| Crystal | Symmetry | Method | Remark | Energy of mixing from Li3Bi and Li3Sb in the P63/mmc structure [meV/atom] |
|---|---|---|---|---|
| Li₁₂Bi₃Sb | Imm2 | hybrid DFT (HSE06) | doubtful: it includes the strain energy of another functional's geometry | 0.880 |